Crystal  Case  Functional  Remark  Result
β-Si3N4(0001) (F: 6.0 nm⁻², NH: 6.0 nm⁻²)  etch step (*N)2(*NH)SiF + HF(g) + NH3(g) → (*N)(*NH)SiF2 + *NH + NH3(g) (HF breaking the Si-N back bond (to *N), with NH3 as the proton's relay), 1.50 nm² surface cell  HSE06-D3(BJ)//r²SCAN+rVV10  r2SCAN+rVV10 missed its lab check on barriers  activation energy from the adsorbed state 1.31 eV; transition-state energy relative to the separated reactants 0.18 eV
Ge(111) with one H on each top Ge atom  etch step (*Ge)GeF3 + F(g) → *Ge• + GeF4(g) (F• breaking the last Ge-Ge back bond), 1.25 nm² surface cell  r²SCAN+rVV10  this method missed its lab check on barriers; a barrierless path may exist; a lower path may exist; any barrier to the etchant's arrival is left out; its electronic state is in doubt; no saddle was found; semilocal DFT tends to lower or remove radicals' barriers  forward activation energy, relative to the initial state (IS) 0.80 eV
(110)-oriented rutile TiO2 whose chlorinated surface holds 2.6 terminal and 2.6 bridging Cl ligands per square nanometre  etch step *TiCl2 + HCl(g) → *TiCl2-Cl + H (on 1 O), where Cl is shared with Ti (HCl splitting its H-Cl bond), 1.15 nm² cell, site where one titanium atom initially has bonds of 1.83, 1.84, 1.96 and 2.01 Å to oxygen and 2.47 and 2.50 Å to chlorine  RPBE//r²SCAN+rVV10  not checked against measurements; a higher saddle may lie on the way; includes the strain of a crowded layer; sensitive to the slab's thickness; the saddle covers only a later part of the step  activation energy from the adsorbed state 1.23 eV; transition-state energy relative to the separated reactants 1.40 eV; overall energy barrier (largest energy rise from any state to any later state) 1.40 eV
otherwise clean GaN(10-10)  reaction NH3(g) + CH3* → NH2* + CH4(g) (exchange with a surface group; the molecule's H atom bonds to the surface group's C atom, and the rest of the molecule stays on the surface) at a surface Ga atom, a neighbouring N bears H, 1.32 nm² cell  ωB97M-V//r²SCAN+rVV10  not checked against measurements; a higher saddle may lie on the way; the barrier may be largely the molecule's release from another site; the saddle covers only a later part of the step  activation energy from the adsorbed state 1.68 eV; transition-state energy relative to the separated reactants 0.02 eV